Simulation summary

RPBE gives H2Se adsorbed on Ir(111), with a quarter layer of O in fcc hollows (2×2) (coverage 0.98 per nm², intact) a shortest Se-Ir bond length between adsorbate and surface of 2.52 Å.